First-principles data

With PET-OMAD-S+D3(BJ) (machine-learned potential), we obtain for a sheet of MoSeTe in Cm (2 layers) an energy of cleavage of 0.99 J m⁻². With PBE, we obtain for the (111) surface of delta′-LiAl3 in Pm-3m (16.3 Å film) (remark: doubtful) a D(E) averaged from about 0.2 eV below to about 0.2 eV above E_F of 0.420 states/eV per atom. Calculations on the rhombohedral GeP₃(101̄1) surface in R3̄m (15.4 Å film) with PBEsol yield a theoretical band-gap energy of 0.00 eV. Calculations on the (0001) surface of corundum-type Ti2O3 in R-3c (4.7 Å film) with PET-OMat-S (machine-learned potential) yield a γ_surf of 1.09 J m⁻². With PBE+D3(BJ), we obtain for α-CsCl in Pm-3m a K_0 of 17 GPa. Experimentally, it has a bulk modulus of 18 GPa (static compression). Calculations on the rhombohedral ordered In₀.₅Al₀.₅N(112̄0) surface in R3m (5.0 Å film) with HSE06@PBE yield an ionization potential of 5.75 eV. With optB88-vdW, we obtain for CaBe2Ge2-type Ir₂CeSi₂ a D(E) averaged from about 0.4 eV below to about 0.4 eV above E_F of 1.072 states/eV per atom, a spin polarization ratio near the Fermi energy of 22.85 % and a highest spin moment of any atom of 0.379 μB. With LDA, we obtain for orthorhombic Ga₃As₂N in Cmc2₁ a mean atomic volume of 17.8 Å³/atom.